* RbNa2UCl6 (R3, no. 146): r²SCAN+U calculated minimum vertical gap between the valence and conduction bands 2.58 eV, calculated E<sub>gap</sub> with SO coupling 2.40 eV
* RbLiSnO<sub>2</sub> (C2/m): DFT-HSE06 calculated minimum vertical gap between the valence and conduction bands 3.34 eV, calculated E<sub>gap</sub> with SO coupling 2.86 eV, calculated lowest direct energy gap with spin–orbit effects 3.34 eV
* Cs3KRe2O8 (C2/m): DFT-HSE06 calculated minimum vertical gap between the valence and conduction bands 2.24 eV
* EuLu<sub>2</sub>F<sub>8</sub> (C2/m): DFT-HSE06 calculated minimum vertical gap between the valence and conduction bands 4.00 eV
* C<sub>13</sub>H<sub>11</sub>AgClN<sub>3</sub> (P-1): DFT-HSE06 calculated minimum vertical gap between the valence and conduction bands 3.22 eV, calculated E<sub>gap</sub> with SO coupling 3.16 eV
* C<sub>8</sub>H<sub>18</sub>N<sub>2</sub>NiP<sub>2</sub>S<sub>2</sub> (P2<sub>1</sub>/c): DFT-HSE06 calculated minimum vertical gap between the valence and conduction bands 4.04 eV, calculated E<sub>gap</sub> with SO coupling 4.03 eV
* Dy<sub>5</sub>Rh<sub>2</sub>O<sub>12</sub> (C2/m): DFT-HSE06 (remark: 4f levels left out) calculated minimum vertical gap between the valence and conduction bands 0.83 eV
* PuIBrCl (Imm2): DFT-HSE06 calculated minimum vertical gap between the valence and conduction bands 3.18 eV
* KCaPS<sub>4</sub> (P2<sub>1</sub>/m): r²SCAN+rVV10 calculated minimum vertical gap between the valence and conduction bands 3.06 eV
* KAuCl4 (P21/c, No. 14): r²SCAN+rVV10 calculated minimum vertical gap between the valence and conduction bands 1.56 eV, calculated E<sub>gap</sub> with SO coupling 1.57 eV
* KMgInAs<sub>2</sub> (C2/m): DFT-HSE06 calculated minimum vertical gap between the valence and conduction bands 1.29 eV, calculated E<sub>gap</sub> with SO coupling 1.22 eV
* NaNiH<sub>3</sub> (Pm-3m): DFT-HSE06 calculated minimum vertical gap between the valence and conduction bands 3.17 eV
* Na4Mg3H10 (I4/mmm): DFT-HSE06 calculated minimum vertical gap between the valence and conduction bands 4.25 eV, calculated E<sub>gap</sub> with SO coupling 4.02 eV
* C<sub>15</sub>H<sub>12</sub>ClNO<sub>5</sub> (P-1): DFT-HSE06 calculated minimum vertical gap between the valence and conduction bands 3.35 eV, calculated E<sub>gap</sub> with SO coupling 3.35 eV
* MnInO<sub>3</sub> (P6<sub>3</sub>/mmc): GW (G₀W₀@r²SCAN) calculated minimum vertical gap between the valence and conduction bands 1.64 eV, calculated E<sub>gap</sub> with SO coupling 1.42 eV, QP renormalization factor Z<sub>VBM</sub> 0.70, Z(CBM) 0.72
* AlSeCl (C2/m): DFT-HSE06 calculated minimum vertical gap between the valence and conduction bands 4.29 eV, calculated E<sub>gap</sub> with SO coupling 4.20 eV